- Ti2Pb [P63/mmc]: r²SCAN theoretical density 8.841 g/cm3, mean nearest-neighbor separation 2.798 Å, lattice parameter along the a axis 4.805 Å, cell parameter along the c axis 5.691 Å, mean bond length between the Pb site and its 11 nearest neighbours 2.975 Å